First-principles data

According to DFT (PBEsol), Cu6Zn in C2/m, No. 12 has a minimum atomic pair distance r_min of 2.526 Å.
According to DFT-LDA, Mg4Zn4Te5Se3 in Pm, No. 6 (remark: doubtful: it includes the strain energy of another functional's geometry) has a heat of formation of -0.7 eV per atom.
At the DFT (PBEsol) level, the rock-salt KCl(0 0 1) surface in Fm-3m, No. 225 (film 18.7 angstroms in thickness) shows a γ_surf of 0.1 J m-2. In experiments on it, the surface energy is 0.11 J/m² (single crystal, (001) face, 298 K, in air, cleavage).
At the r2SCAN+D3(BJ) level, a sheet of Hf2TiS3Se3 in Cm (1 layer) shows an E_vac − E_VBM of 5.9 eV.
At the DFT (PBE) level, the PtNiAl3(11-20) surface in P3m1, No. 156 (film 4.1 angstroms in thickness) shows a DOS within ~0.2 eV of EF of 0.523 states/eV per atom.
According to DFT (PBEsol), the (100) surface of ZrTiSi2 in Pmn21 (7.5 Å film) (remark: doubtful: it includes the strain energy of another functional's geometry) has a γ_surf of 2.1 J m-2.
At the optB88-vdW level, the (10-10) surface of MoAl5 in P6322 (12.7 Å film) shows a DOS within ~0.2 eV of EF of 0.333 states/eV per atom.
According to DFT (PBE), the (11-20) surface of SnCd2Se2Te in P3m1 (8.4 Å film) has an E_vac − E_VBM of 4.4 eV.
According to r2SCAN+rVV10+SOC, the (010) surface of CaPtGa in Pnma (6.6 Å film) (remark: doubtful) has a DOS within ~0.2 eV of EF of 0.466 states/eV per atom.
According to DFT (PBE), HfZrSi2O8 in I-4m2 has a lattice constant a of 6.660 Å, a c of 6.018 Å, a mass density of 5.646 g/cm3, a mean nearest-neighbour distance of 1.723 Å and an average bond length from Si to its 4 closest atoms of 1.639 Å.
At the r2SCAN+rVV10 level, Ga3SeS2 in C2/m, No. 12 shows a heat of formation of -0.8 eV per atom.
According to r2SCAN meta-GGA, substitutional Cl on the O site (ClO) (1-fold site) in α-CoSO4 (sublattice concentration 1/24) has a computed widest band gap in the vicinity of the Fermi level of 1.213 eV and a computed occupied-unoccupied gap of 1.213 eV.